First-principles data

[r2SCAN] zinc-blende indium phosphide in F-43m, No. 216, Be on the In site adjacent to H at an interstitial site (Be_In–H_i), charge state 0 (remark: such values missed their lab check, which had only other elements; one k-point can split like atoms by about 0.3 eV): mean P 2p BE shift vs. defect-free bulk in the initial-state approximation (3 atoms 2.5 Å from the defect centre, lower-valued of 2 groups at this distance) = -0.10 eV, initial-state chemical shift of the phosphorus 2p binding energy, referenced to the perfect lattice, for the atom with the higher value of 2 distinct kinds lying 2.5 Å from the centre of the defect = 0.36 eV, In 3d binding-energy shift from the defect-free crystal in the initial-state approximation (average of 3 atoms 4.0 Å from the defect center) = 0.02 eV, In 3d binding-energy shift from the defect-free crystal in the initial-state approximation (average of 4 atoms 4.1 Å from the defect center) = 0.06 eV, In 3d binding-energy shift from the defect-free crystal in the initial-state approximation (average of 3 atoms 4.5 Å from the defect center) = -0.01 eV
[r2SCAN] zinc-blende gallium phosphide, Sb on the Ga site (Sb_Ga), charge state +2 (remark: such values missed their lab check, which had only other elements; one k-point can split like atoms by about 0.3 eV): P 2p binding-energy shift from the defect-free crystal in the initial-state approximation (average of 4 atoms 2.5 Å from the defect center) = 1.35 eV, Ga 2p binding-energy shift from the defect-free crystal in the initial-state approximation (average of 11 atoms 3.9 Å from the defect center) = 0.65 eV